- hexagonal WMoSeS3 in P-6m2: r²SCAN+rVV10 and r²SCAN elastic modulus c11 232 GPa, elastic modulus c12 55.8 GPa, elastic modulus c13 10.4 GPa, elastic modulus c33 48.6 GPa, elastic modulus c44 15.7 GPa
- orthorhombic K2SiAs2 in Ibam: r²SCAN+rVV10 potassium phonon band centre 108 1/cm, silicon phonon band centre 330 1/cm, arsenic phonon band centre 141 1/cm
- rhombohedral PbZrO3 in R-3c: DFT-r2SCAN nearest-neighbour bond length d(Zr–O) 2.10 Å, nearest-neighbour bond length d(Pb–O) 2.55 Å
- monoclinic Sr2BiScO6 in P21/c, calculated at 300 K: DFT-r2SCAN cutoff frequency for 50% of the phonon heat transport 52 1/cm, cutoff frequency for 90% of the phonon heat transport 155 1/cm
- orthorhombic BaCaZnSb2 in Cmc21: HSE06 with spin–orbit coupling carrier concentration n = p in the undoped material at 300 K 5.8e+15 cm^-3, carrier concentration n = p in the undoped material at 600 K 5.6e+17 cm^-3, carrier concentration n = p in the undoped material at 900 K 3.6e+18 cm^-3
- scheelite-type YVO4, p-type conduction: HSE06 with spin–orbit coupling Seebeck coefficient (1e+18 cm⁻³ doping, 300 K) 726 uV/K, Seebeck coefficient (1e+19 cm⁻³ doping, 300 K) 528 uV/K, Seebeck coefficient (1e+20 cm⁻³ doping, 300 K) 332 uV/K, Seebeck coefficient (1e+21 cm⁻³ doping, 300 K) 154 uV/K
- trigonal CaMg2Sb2 in P-3m1, calculated at 300 K: r²SCAN+rVV10 single-grain lattice thermal conductivity κl (a axis, 100 nm grain) 3.8 W/m·K, lattice thermal conductivity κL of an individual 100 nm crystallite along the b axis 3.8 W/m·K, c-axis lattice thermal conductivity of a single 100 nm grain 3.0 W/m·K
- orthorhombic CaIn2O4 in Cmcm, p-type conduction: HSE06 with spin–orbit coupling Seebeck coefficient (1e+18 cm⁻³ doping, 900 K) 833 uV/K, Seebeck coefficient (1e+19 cm⁻³ doping, 900 K) 635 uV/K, Seebeck coefficient (1e+20 cm⁻³ doping, 900 K) 437 uV/K, Seebeck coefficient (1e+21 cm⁻³ doping, 900 K) 243 uV/K
- SrMg2Bi2 in P-3m1: r²SCAN+rVV10 rms atomic displacement of strontium per Cartesian direction at 298 K 0.113 Å, rms atomic displacement of magnesium per Cartesian direction at 298 K 0.117 Å, rms atomic displacement of bismuth per Cartesian direction at 298 K 0.102 Å
- cubic Cs2RbYF6 in Fm-3m, p-type conduction: r²SCAN with spin–orbit coupling Seebeck coefficient (1e+18 cm⁻³ doping, 300 K) 820 uV/K, Seebeck coefficient (1e+19 cm⁻³ doping, 300 K) 622 uV/K, Seebeck coefficient (1e+20 cm⁻³ doping, 300 K) 424 uV/K, Seebeck coefficient (1e+21 cm⁻³ doping, 300 K) 231 uV/K
- CdAlSbTe in R3m, at 600 K: r²SCAN+rVV10 cubic force at classical thermal amplitudes (% of harmonic) 28, percentage share of four-phonon interactions in the scattering of heat-conducting phonons 34, coherence contribution to lattice thermal conductivity in percent 2
- Na3MoO3N in Pmn21, holes: r²SCAN with spin–orbit coupling (remark: The holes are so heavy that they may hop rather than move in bands, which the calculation assumes) Seebeck coefficient (1e+18 cm⁻³ doping, 600 K) 883 uV/K, Seebeck coefficient (1e+19 cm⁻³ doping, 600 K) 685 uV/K, Seebeck coefficient (1e+20 cm⁻³ doping, 600 K) 486 uV/K, Seebeck coefficient (1e+21 cm⁻³ doping, 600 K) 288 uV/K